Ba2InRuO6 in P-3m1 was studied in r²SCAN, where its electron mass (in the ab plane) equals 3.9 m_e and its electron mass (along c) equals 6.7 m_e.